DFT results

Task: estimate the LDA result for Ba2IrO4 in I4/mmm.
Answer: density of electronic states g(E) within roughly 0.4 eV on either side of the Fermi level 0.494 states/eV per atom

Task: estimate the rVV10 result for a sheet of TiSn3S3Se5 in Pm (layer number N = 1).
Answer: cleaving energy 0.38 J m-2

Q: What does HSE06 give for Rb2FeSe2O6 in R-3m?
A: The calculated gap between the highest occupied and lowest unoccupied levels is 3.808 eV and the highest spin magnetic moment among all atomic sites is 3.645 Bohr magnetons.

Q: What does mBEEF give for a Hf(Zr) center in Zr2Pd9Al in P4/mmm (on 1 of 4 sublattice sites)?
A: The density of electronic states g(E) within roughly 0.4 eV on either side of the Fermi level is 0.373 states/eV per atom.

Task: estimate the r²SCAN result for an Ir(Au)× center in ScIrAu2 in P4/mmm (32-atom supercell).
Answer: average outward displacement of the defect's nearest neighbors -0.036 Å and largest host-atom relaxation distance 0.083 Å

Q: What does HSE06+D3(BJ) give for a sheet of WMo2ReSe8 in Pm (2 ML)?
A: The calculated band gap is 0.00 eV.

Task: estimate the MACE-MPA-0 (machine-learned potential) result for Pd6ZnIn5 in C2/m.
Answer: bulk modulus 109 GPa

Q: What does HSE06 give for Ca2Pb4Te3Se3 in Pmmm?
A: The V/N is 31.4 Å^3/atom.

Q: What does rev-vdW-DF2 give for Hf3Nb4C2N5 in Cm?
A: The density of electronic states g(E) within roughly 0.4 eV on either side of the Fermi level is 0.332 states/eV per atom.

Q: What does SG4 give for a (110) film of MgRuGa (about 14 Å thick, with Sn for the outermost Ga)?
A: The density of electronic states g(E) within roughly 0.2 eV on either side of the Fermi level is 0.773 states/eV per atom.

Q: What does LDA give for Ag2PdSn in P-6m2 (remark: doubtful: it includes the strain energy of another functional's geometry)?
A: The ΔHf is 0.13 eV/atom.

Task: estimate the HSEsol result for a neutral Sr vacancy (site 1 of 2) in Sr3TiFe2O9 in P-3m1 (45-atom cell).
Answer: total spin moment ms of the cell 22 Bohr magnetons and highest spin magnetic moment among all atomic sites 3.410 Bohr magnetons

Q: What does r2SCAN+rVV10 give for a N(C)× center (3-fold site) in K3CuC4N4 in R3c (24-atom supercell, referenced to the pure elements)?
A: The energy of formation is 1.02 eV.

Q: What does MS0 give for a V(Pd)× center in YPd4P2 in P42/mnm (28-atom supercell, referenced to the pure elements) (remark: doubtful: it includes the strain energy of another functional's geometry)?
A: The energy of formation is 1.15 eV.

Q: What does LDA give for the (010) surface of CsHgFCl2 in P21/m (9.0 Å film) (remark: doubtful: the cells may differ in a second way, such as a distortion that only some of them made, so their differences needn't come from the stated change)?
A: The valence band maximum below the vacuum level is 6.32 eV.

Q: What does EV93 give for MgPd6Ag5 in C2/m?
A: The density of electronic states g(E) within roughly 0.4 eV on either side of the Fermi level is 0.442 states/eV per atom.

Q: What does N12 give for a Nb(Ta) center in Ti2TaSi6 in C222 (on 1 of 4 sublattice sites)?
A: The substitution energy E_sub is -0.22 eV.

Task: estimate the SOGGA result for a neutral Ga vacancy (site 2 of 3) in InGa3Al3N7 in R3m (42-atom cell) (remark: doubtful: the moment doesn't fit the electron count, so bands are partly filled on this k-mesh).
Answer: calculated largest gap near EF 0.368 eV and calculated gap between the highest occupied and lowest unoccupied levels 0.000 eV

Q: What does r²SCAN give for the (010) BiAs3Se6 surface in P21/m (d_slab = 7.7 Å) (remark: doubtful: it includes the strain energy of another functional's geometry)?
A: The surface formation energy is 0.17 J m-2.

Q: What does SevenNet-l3i5 (machine-learned potential) give for the (111) Ti6Sn2O surface in Fm-3m (d_slab = 9.5 Å)?
A: The surface formation energy is 1.28 J m-2.

Q: What does rev-vdW-DF2 give for Ca2Ir3Si in R-3m?
A: The density of electronic states g(E) within roughly 0.4 eV on either side of the Fermi level is 0.676 states/eV per atom.

Q: What does BEEF-vdW give for a Ba(Sr) center (8-fold site) in Sr3PdP4 in Immm (on 1 of 12 sublattice sites)?
A: The density of electronic states g(E) within roughly 0.4 eV on either side of the Fermi level is 0.292 states/eV per atom.

Q: What does r2SCAN+D3(BJ) give for Ti2TaGe6 in C222?
A: The V/N is 15.5 Å^3/atom.

Task: estimate the r2SCAN+SOC result for Zr7C2N5 in P-1.
Answer: density of electronic states g(E) within roughly 0.4 eV on either side of the Fermi level 0.287 states/eV per atom